First-principles data

Compound; Space group; System; Method; Remark; Result
amorphous In-Ga-Zn oxide (In:Ga:Zn = 2:1:1); -; "Zn atom (neighbours O at 1.82, 1.95, 2.01 and 2.12 Å; nearest metal Ga at 2.83 Å; 3.87 Å from the defect) at interstitial H (charge +1; as a hydroxyl; nearest metals Zn at 2.5 Å, In at 2.5 Å, Ga at 2.7 Å, In at 2.7 Å and In at 2.9 Å)"; r2SCAN ΔSCF; "not checked against measurements; a learned potential made the glass; includes a lasting rearrangement of the glass; without the cell's charged background, about 0.2 eV higher per unit of positive charge"; core-level Zn 2p binding-energy shift (relative to its element's mean in the defect-free film) -0.05 eV
non-passivated (11-20) surface of 4H-SiC; -; "surface Si atom (bonded to 3 C, and to C of the adsorbate; 0.1 Å above the adsorbate-free surface's top heavy atom) beside reacted SiMe3Cl (split into C2H6ClSi (on C and Si) and CH3 (on Si)), surface coverage 0.93 nm⁻²"; r2SCAN+rVV10; other products may be lower; "shortest bond length Si-C 1.83 Å; longest bond length Si-C 1.93 Å; bond length Si-C (to the adsorbate) 1.88 Å"
TiTaN2; I41/amd; Ga migration by the interstitial mechanism, an ordered alloy; optB86b-vdW on r2SCAN geometries; not checked against measurements; "migration barrier (along [010]) 1.34 eV; migration barrier (in all three dimensions) 1.59 eV; solution energy at the highest saddle (against bulk Ga) 10.64 eV; energy of the true interstitial above the lowest form, where it takes a host atom's site 1.14 eV; migration barrier as a true interstitial, never resting on a host atom's site 0.19 eV"
SiO2/4H-SiC(1-100); -; "Si atom (bonded to 3 O at 1.65 to 1.72 Å; 1.5 Å from the defect's centre; 5.5 Å into the amorphous SiO2 from the interface) at an O vacancy (charge 0; 4.6 Å into the amorphous SiO2 from the interface) in a stack"; HSE06 ΔSCF; "atoms' shifts narrowly missed their lab check; one small model of the interface; the frozen core made Si's shifts 12% too large in test molecules; includes this model's interface dipole"; core-level Si 2p binding-energy shift (relative to the mean line inside the 4H-SiC without the defect) 2.28 eV
Ir; Fm-3m; cleavage through a sheet of Ru on Ir sites in the (111) plane, 3.91 Ru per nm² or 1 per 4 primitive cells of the plane, neutral cell, cut between atomic planes 2.22 Å apart; DFT (r2SCAN); "this method missed its lab check; may be of another magnetic state"; "change in the relaxed work of separation per Ru atom (its segregation energy from the crystal to the new surface, negative if it embrittles) 0.26 eV; relative change in the relaxed work of separation (from the pure crystal's) 3.2 %"
amorphous In-Ga-Zn oxide (In:Ga:Zn = 2:1:3); -; "O atom (bonded to 1 In and 3 Zn; 3.82 Å from the defect) at interstitial H (charge +1; as a hydroxyl; nearest metals Zn at 2.2 Å, Zn at 2.4 Å, Zn at 2.4 Å, Zn at 2.5 Å and Zn at 3.2 Å)"; DFT (r2SCAN); "such values missed their lab check; a learned potential made the glass; includes a lasting rearrangement of the glass"; "quadrupole coupling C_Q of ¹⁷O 1.94 MHz; field-gradient asymmetry η 0.85"
LaF3(0001); -; "ligand transfer F* + AlCl(CH3)2 → CH3* + AlFCl(CH3), which hands CH3 to a top La atom (originally bonded to 9 F; already with 2 CH3 in place of as many F), surface unit cell of 1.33 nm²"; RPBE//r2SCAN+rVV10; not checked against measurements; "adsorption energy before reaction (negative if bound) -0.54 eV; reaction energy (from the separated reactants to the adsorbed products, before desorption) 0.29 eV"
cubic indium oxide; -; In-site Hf neighboring In-site Zn, charge +1, spin 1/2, on the In site with 6 O at a mean 2.19 Å and the In site with 6 O at a mean 2.19 Å, about C1 symmetry, nucleus: Hf with 6 O at 2.04 to 2.20 Å, part of the defect, 5.07 Å from the atom with the most spin; PBEsol on HSE06 geometries; a lower, rearranged state exists; net spin on the atom (in its Voronoi cell) -0.001 electrons
gallium nitride (GaN); P63mc; nickel on the gallium sublattice at a threading edge dislocation with b = 1/3⟨11-20⟩, Burgers vector 1/3⟨11-20⟩, line along [0001], glide plane (1-100), core structure: 8 ring, one defect per 10.4 Å of line; dielectric-dependent r2SCAN hybrid on r2SCAN geometries; "the same calculation in r2SCAN missed its lab check in Si; the clean core has a lower form, which was corrected for"; binding energy to the dislocation (positive if they attract, Fermi level at mid-gap, charge -1 at the core and 0 in the bulk) 0.98 eV
θ-alumina; C2/m; Al-site Hf neighboring Al-site Si, charge -1, spin 1/2, on the Al site with 4 O at a mean 1.77 Å and the Al site with 6 O at a mean 1.93 Å, about Cs symmetry, nucleus: O with 3 Al at 1.78 to 1.82 Å, 3.31 Å from the atom with the most spin; PBEsol on HSE06 geometries; -; "isotropic ¹⁷O hyperfine coupling a -105 MHz; axial ¹⁷O hyperfine coupling b (A∥ = a + 2b) -10.0 MHz; quadrupole coupling eQVzz/h of ¹⁷O 3.21 MHz; net spin on the atom (in its Voronoi cell) 0.081 electrons"
amorphous gallium zinc oxide (5:1 Ga:Zn) with one O replaced by N; -; relative to half a molecule each of N2 and O2, electron chemical potential at the CBM, O site with original nearest neighbours Ga at 1.81, 1.92 Å and Zn at 2.02 Å; HISS; "a learned potential made the glass; not checked against measurements, and a related check on crystals missed; a single hole may be bound too weakly; one site in one model"; formation energy (charge 0) 4.54 eV
silicon nitride (Si3N4); -; Si primary knock-on atom (PKA), β-Si3N4 crystal structure, CN = 4 (N), 182-atom box at 0 K, knocked ca. 3° off [0001], 31° from a direct hit on a bonded neighbour, Si atom 2.9 Å downrange at a lateral offset of 0.1 Å, single run with E_PKA = 106 eV; DFT (r2SCAN); not checked against measurements; energy stored in the relaxed damage 19.10 eV
diamond cubic silicon; -; substitutional C impurity neighboring interstitial Cl, net magnetization 1 μB (q = 0), 0 μB (q = -1), metastable geometry for q = -1; hybrid DFT (HSE06); "one charge would lose its carrier to a band; such values missed their lab check"; emission width at 0 K (hole capture at charge -1) 0.16 eV
the reaction Ru(acac)2(CO)2* → Ru(CH3C(O)CHC(CH2)O)(acac)(CO)2* + H* on Ru(10-15) precovered with 5.9 Si per nm²; -; 1.69 nm² cell, acac: acetylacetonate; harmonic transition-state theory on RPBE//rev-vdW-DF2; may be too fast, as any rise to the separated fragments isn't counted; log10 of the reaction probability per collision from the gas (300 °C) -21.0
aqueous cleavage of the Zn-O bond of Zn(OH)(H2O)2-OZn(OH)(H2O)2 (a cluster model of an oxide of In, Ga, Zn or Sn, such as IGZO or ITO) by acetic acid; -; microsolvated by 3 additional H2O, etchant at 1 M, associative route (new group binds the metal first), not the lowest identified; LC-ωPBE-D3(BJ)/SMD//B3LYP-D4; "this method missed its lab check; the metal has fewer neighbors than in many solids, so may react far more easily than its film; the metal may hold too few waters; ωB97M-V's barriers on metals are below measured ones; forms with a further bridge, which can be much lower, were left out"; Gibbs energy barrier at 25 °C (largest rise from the reactants or any minimum reached first) 27.7 kJ/mol
MoN; Pnma; interstitial Nb; RPBE on r2SCAN geometries; "not checked against measurements; the perfect host can distort, which makes this less sure; it pushes an atom of Mo off its site"; solution energy (against bulk Nb) 6.45 eV
uncoated TiC(100) substrate; -; ordered monolayer of the amine C4H11N (R-NH2 → RNH2*, R = butyl), 5.36 molecules per square nanometre, with 1 in the computational cell; BEEF-vdW on rev-vdW-DF2 geometries; not checked against measurements; "reaction energy per molecule (from the uncoated surface and the gas, negative if favourable) -0.71 eV; work function of the uncoated surface 4.64 eV"
clean W(110) surface; -; C atom (bonded to H and 2 C, and to 2 W of the surface) of intact adsorbed RuCp2, surface coverage 0.88 nm⁻²; PBEsol ΔSCF on r2SCAN+rVV10 geometries; "its lab check passed, but had no case like this; partly dissociated, with a bond stretched by over 18%"; core-level C 1s binding energy (from the Fermi level, calibrated to one measured line) 284.58 eV
wurtzite aluminum nitride; -; Al-site Si neighboring Al-site Y, global-minimum configuration found for each charge state; hybrid DFT (HSE06); "a charge isn't stable at this strain; not checked against measurements"; change in formation energy at +2% biaxial strain in the (001) plane (charge 0) -465 meV
single Ag atom adsorbed on the Rh(111) surface at a biaxial tensile strain of 3%; -; -; r2SCAN+rVV10; "this method missed its lab check on metal adatoms; the slab's magnetism may be an artefact"; adsorption energy from the free atom (negative if bound) -2.859 eV
monoclinic HfO2; P21/c; vacancy of O next to interstitial H, on the O site with 3 Hf neighbours at a mean 2.08 Å, net spin 0 μB at charge +1 and 1 μB at charge 0; HISS; "one charge is never the lowest (negative U); this method missed its lab check"; "transition level above valence band (+1/0) 6.03 eV; transition level below conduction band (+1/0) 0.55 eV"
Si2N2O; Cmc21; B on Si's site, net spin 2 μB at charge +1 and 1 μB at charge 0; DD-r2SCAN; such values missed their lab check; emission width at 0 K (electron capture at charge +1) 0.74 eV
ordered Hf0.5Zr0.5O2; Pc; Hf-site Sc neighboring Hf-site Ta, ordered alloy, lowest-energy configuration for each charge state; hybrid DFT (HSE06); "the supercell may bias an open shell's anisotropy; not checked against measurements"; "slope of the formation energy with tensile biaxial strain in the (001) plane (charge -1, Fermi level at the valence band top) 36 meV/%; slope of the formation energy with tensile strain under uniaxial stress along [100] (charge -1, Fermi level at the valence band top) 39 meV/%"
reactant complex of the gas-phase ligand exchange Cu(hfac)(cod) + AlH3 → CuH(cod) + AlH2(hfac); -; "singlet; cod: 1,5-cyclooctadiene, hfac: hexafluoroacetylacetonate"; ωB97X-D3(BJ); -; "Al-O distance (bond that the reaction forms) 3.17 Å; Al-O Mayer bond order (bond that the reaction forms) 0.00"
diamond-cubic Ge; Fd-3m; Si on Ge's site next to interstitial Li, at the measured lattice, charge +1, atom: Si with 4 Ge at 2.41 to 2.45 Å and 1 Li at 2.86 Å, part of the defect; r2SCAN ΔSCF; "such values missed their lab check; one k-point can split like atoms by about 0.3 eV; the frozen core may make Si's shifts 10 to 20% too large"; "core-level Si 2p binding-energy shift (relative to Si on Ge's site at charge 0) 0.29 eV; initial-state part of the Si 2p shift (relative to Si on Ge's site at charge 0) 0.31 eV; final-state (screening) part of the Si 2p shift (relative to Si on Ge's site at charge 0) -0.02 eV"
dimerized Si0.5Ge0.5(100)-(2×1) with all dimer atoms singly capped by hydrogen; -; etch step (*Ge)2(*SiH)Ge• + CF4(g) → (*Ge)2(*SiH)GeF + CF3(g) (the dangling bond taking F from CF4), 1.22 nm² supercell; transition-state theory on RPBE//r2SCAN+rVV10; "r2SCAN+rVV10 missed its lab check on barriers; one random arrangement of the alloy; semilocal DFT tends to lower or remove radicals' barriers"; "log10 of the rate of crossing the barrier in s⁻¹ (from the gas at 1 Torr, per free site, 25 °C) -19.4; log10 of the rate of crossing the barrier in s⁻¹ (from the gas at 1 Torr, per free site, 250 °C) -9.5; log10 of the rate of crossing the barrier in s⁻¹ (from the gas at 1 Torr, per free site, 600 °C) -4.0"
second intermediate in the aqueous cleavage of the Zn-O bond of Zn(OH)(H2O)2-OGa(OH)2(H2O) (a cluster model of an oxide of In, Ga, Zn or Sn, such as IGZO or ITO) by HF2⁻; -; "3 further explicit waters, etchant at 1 mol/L, a path on which the metal first binds the new group; at this point: with the bond whole and a new group other than water on the metal"; ωB97M-V/SMD//B3LYP-D4; -; Zn-O Wiberg bond order (bond to the leaving group) 0.11
rutile SnO2, clean (110) surface; -; ordered monolayer of the phosphonic acid C11H25O3P (R-PO(OH)2 → RPO3H* + H*, R = undecyl, H* on a surface anion); rev-vdW-DF2; "this kind of calculation missed its lab check; sensitive to the slab's thickness; at one density or more, not every molecule is bonded to the surface; at one density or more, a proton has passed between the heads, so the equation gives their average form; at one density or more, protons moved, so the layer isn't quite the equation's product"; packing density with the lowest energy per molecule (out of 2.33, 3.11 and 4.66) 2.33 molecules/nm²
lithium fluoride (LiF); Fm-3m; under uniaxial tension along [111], all other stress components relaxed; DFT-PBEsol; past the first instability in r2SCAN; "true tensile stress (at 17.5% tensile strain) 22.1 GPa; true tensile stress (at 20% tensile strain) 24.5 GPa; true tensile stress (at 22.5% tensile strain) 26.5 GPa; true tensile stress (at 25% tensile strain) 28.4 GPa; true tensile stress (at 27.5% tensile strain) 30.1 GPa; true tensile stress (at 30% tensile strain) 31.5 GPa"
bare GaAs(110); -; "band of the rock of CH3 bonded to Si (mixed with the antisymmetric Si-C stretch of CH3 bonded to Si; the 3rd highest in wavenumber of 3 such; 3 modes per cell) at the reacting site after the step SiMe3(NMe2) → SiMe3* + NMe2*, 1.4 nm² cell"; rev-vdW-DF2; the product may have lower forms; harmonic wavenumber (intensity-weighted mean) 672 cm-1
zircon (ZrSiO4); -; O-site F neighboring a vacant O site, charge -2, spin 1/2, about Cs symmetry, nucleus: Zr with 6 O at 2.11 to 2.33 Å and 1 F at 2.26 Å, 3.38 Å from the atom with the most spin; hybrid DFT (HSE06); "hardly checked against measurements for such a metal; the orbital term is left out, and may be large; the isotropic part lacks core polarization"; axial ⁹¹Zr hyperfine coupling b (A∥ = a + 2b) 0.87 MHz
zinc telluride (ZnTe); F-43m; under (111)[1-10] shear, all other stress components relaxed; DFT (r2SCAN); -; "distance between the Zn-Te neighbours that the load stretches most (at 17.5% shear strain) 2.679 Å; distance between the Zn-Te neighbours that the load stretches most (at 21% shear strain) 2.692 Å; distance between the Zn-Te neighbours that the load stretches most (at 24.5% shear strain) 2.707 Å; distance between the Zn-Te neighbours that the load stretches most (at 28% shear strain) 2.723 Å; distance between the Zn-Te neighbours that the load stretches most (at 31.5% shear strain) 2.741 Å; distance between the Zn-Te neighbours that the load stretches most (at 35% shear strain) 2.761 Å"